{"formula": "Bi2SeO6(110) slab", "sg": "Ccce", "case": "film thickness 8.0 Å", "xc": "r2SCAN meta-GGA", "valence band maximum below the vacuum level [eV]": 6.87}